DFT results

Ni2Cu13 (space group P-1) / DFT-PBEsol / K0: 177 GPa